Computed values

According to r2SCAN+rVV10, Ga1 Li1 O12 P4 (#60) has a formation energy of -2.4 eV per atom.
At the r2SCAN+U level, La1 Mo1 O3 (#62) shows a formation energy of -3.0 eV per atom.
According to r2SCAN+rVV10, Au2 Ir1 Se6 W1 (#143) has a formation energy of -0.2 eV per atom.
At the DFT-r2SCAN level, Co2IrB (Cmcm) shows a formation energy of -0.1 eV per atom.